Simulation summary

Within PET-OMat-S (machine-learned potential), the MnCdTe2(11-20) surface (P-3m1) (d_slab = 8.5 Å) is found to have a surface energy γ of 0.06 J m⁻².
Within WC, the ordered Hf0.5Ti0.5NiSn(110) surface (Pmn2_1) (d_slab = 11.5 Å) (remark: doubtful: it includes the strain energy of another functional's geometry) is found to have a surface energy γ of 2.36 J m⁻².
Within r2SCAN+rVV10, the rutile-type OsO2(100) surface (d_slab = 11.2 Å) (remark: doubtful: it includes the strain energy of another functional's geometry) is found to have a surface energy γ of 2.38 J m⁻².
When Al2O3 (phase not stated) is measured, the mean surface energy is 0.905 J/m² (face). Within PBE+D3(BJ), the (100) surface of theta-Al2O3 (C2/m) (11.4 Å film) (remark: doubtful: it includes the strain energy of another functional's geometry) is found to have a surface energy γ of 0.92 J m⁻².
The (100) surface of ThRu2Ge2 (I4/mmm) (4.2 Å film) was studied in r2SCAN+D3(BJ)+SOC (remark: doubtful: it includes the strain energy of another functional's geometry), where its surface energy γ equals 2.05 J m⁻².
Within PET-OMat-S (machine-learned potential), the (11-20) surface of AgGaNBr (R3m) (8.3 Å film) is found to have a surface energy γ of 0.18 J m⁻².
Within PBE, the (100) surface of ε-Cu3Sn (Pmmn) (6.4 Å film) (remark: doubtful: it includes the strain energy of another functional's geometry) is found to have a surface energy γ of 1.01 J m⁻².
the In4Au(001) surface (Ccce) (d_slab = 12.8 Å) was studied in PBE (remark: doubtful: it includes the strain energy of another functional's geometry), where its surface energy γ equals 0.53 J m⁻².
Within MACE-MPA-0 (machine-learned potential), the (11-20) surface of hcp Re (P63/mmc) (6.9 Å film) is found to have a surface energy γ of 3.24 J m⁻².
Within PBEsol, the SnFe3(0001) surface (P6_3/mmc) (d_slab = 8.5 Å) is found to have a surface energy γ of 1.69 J m⁻².
Within LDA, the HfSi4C5(100) surface (I-4) (d_slab = 7.1 Å) (remark: doubtful: it includes the strain energy of another functional's geometry) is found to have a surface energy γ of 3.77 J m⁻².
the ordered Cd0.5Mg0.5S(11-20) surface (P3m1) (d_slab = 6.1 Å) was studied in PET-OMAD-S (machine-learned potential), where its surface energy γ equals 0.50 J m⁻².
the ordered NaCl0.6Br0.4(100) surface (C2/m) (d_slab = 13.6 Å) was studied in MACE-MPA-0+D3(BJ) (machine-learned potential), where its surface energy γ equals 0.39 J m⁻².
The (100) surface of AgCuIn4 (I422) (10.3 Å film) was studied in MACE-MPA-0 (machine-learned potential), where its surface energy γ equals 0.49 J m⁻².
the Nb3B2(100) surface (P4/mbm) (d_slab = 9.2 Å) was studied in PBEsol, where its surface energy γ equals 3.47 J m⁻².
the ordered In0.5Al0.5N(010) surface (Pna2_1) (d_slab = 10.0 Å) was studied in PBE (remark: doubtful: it includes the strain energy of another functional's geometry), where its surface energy γ equals 1.72 J m⁻².
Within PET-MAD-S 1.6 (machine-learned potential), the Ti2HfN3(001) surface (Immm) (d_slab = 4.6 Å) is found to have a surface energy γ of 3.21 J m⁻².
The (110) surface of MoGeSi (I4mm) (11.6 Å film) was studied in MACE-MPA-0 (machine-learned potential), where its surface energy γ equals 1.53 J m⁻².
In experiments on Co (Fm-3m), the mean surface energy is 1.95 J/m² (solid-vapour, near melting point). the fcc Co(110) surface (d_slab = 7.3 Å) was studied in EAM (force field), where its surface energy γ equals 2.59 J m⁻².
Within PET-OMAD-S (machine-learned potential), the Mg2PBr(11-20) surface (R3m) (d_slab = 8.5 Å) is found to have a surface energy γ of 0.35 J m⁻².
Within r2SCAN, the (100) surface of PtNiGe2 (Pmn21) (3.6 Å film) is found to have a surface energy γ of 1.01 J m⁻².
Within PET-OMat-S (machine-learned potential), the Sn2CuAu(010) surface (Imm2) (d_slab = 10.7 Å) is found to have a surface energy γ of 0.87 J m⁻².
the ordered Zr0.5Ti0.5O2(110) surface (C2/m) (d_slab = 3.6 Å) was studied in SevenNet-0+D3(BJ) (machine-learned potential), where its surface energy γ equals 0.74 J m⁻².
the MoP(11-20) surface (P-6m2) (d_slab = 6.4 Å) was studied in rev-vdW-DF2 (remark: doubtful: it includes the strain energy of another functional's geometry), where its surface energy γ equals 2.67 J m⁻².
In experiments on MgO (Fm-3m), the surface energy is 1.2 J/m² ((001) face, extrapolated to 0 K, cleavage or contact angle). Within PBE, the sodalite-type MgO(001) surface (d_slab = 9.4 Å) is found to have a surface energy γ of 2.18 J m⁻².
Experiment gives CaF2 (fluorite, Fm-3m) a surface energy of 0.45 J/m² (controlled cleavage). the orthorhombic CaF2(001) surface (d_slab = 3.5 Å) was studied in PBEsol, where its surface energy γ equals 0.30 J m⁻².
the ordered Sn0.5Si0.5O2(110) surface (C222_1) (d_slab = 10.2 Å) was studied in r2SCAN+D3(BJ), where its surface energy γ equals 0.62 J m⁻².
The (110) surface of fluorite-type Al2Cu (Fm-3m) (12.3 Å film) was studied in PET-OMat-S (machine-learned potential), where its surface energy γ equals 1.27 J m⁻².
the L21 SnCo2V(110) surface (d_slab = 4.2 Å) was studied in PET-OMat-S (machine-learned potential), where its surface energy γ equals 1.32 J m⁻².
In the lab, Ta (bcc, Im-3m) shows a mean surface energy of 2.8 J/m². the α-Ta(110) surface (d_slab = 7.0 Å) was studied in PET-MAD-S 1.6 (machine-learned potential), where its surface energy γ equals 2.58 J m⁻².
The (010) surface of Al4PAs3 (Cm) (8.0 Å film) was studied in MACE-MPA-0 (machine-learned potential), where its surface energy γ equals 0.67 J m⁻².
Within vdW-DF-cx, the (111) surface of NiCu2 (Fm-3m) (19.0 Å film) (remark: doubtful: it includes the strain energy of another functional's geometry) is found to have a surface energy γ of 1.33 J m⁻².